Task: estimate the r2SCAN+rVV10 result for K2NaSbSe4 in I-42m.
Answer: energy separation between the two highest valence bands 0.00 eV